First-principles data

compound & space group & functional & states at the Fermi level [per eV per atom] \\
\hline
Ho3FeB7 & Cmcm & r2SCAN meta-GGA & 0.19 \\